r2SCAN run on Ru (ruthenium) (P63/mmc, hexagonal), substitutional Al-Ti pair (both on Ru sites), cell with 96 lattice sites, actual separation 4.23 Å, nominal site separation 4.27 Å, 3 mutual host neighbours finished: closest Ti-Ru contact = 2.63 angstrom, Ti off-site displacement = 0.02 angstrom